m-HfO2, point defect Hf_{i}, in the q = +2 charge state | r2SCAN (remark: such values missed their lab check, which had only other elements; the frozen core may make Hf's shifts 10 to 20% too large) | initial-state chemical shift of the hafnium 4f binding energy, referenced to the perfect lattice, for the atom with the higher value of 2 distinct kinds lying 3.2 Å from the centre of the defect: 0.46 eV | Hf 4f initial-state CLS (binding-energy scale, perfect-crystal reference) of one atom at a distance of 4.2 Å from the defect centre: 0.53 eV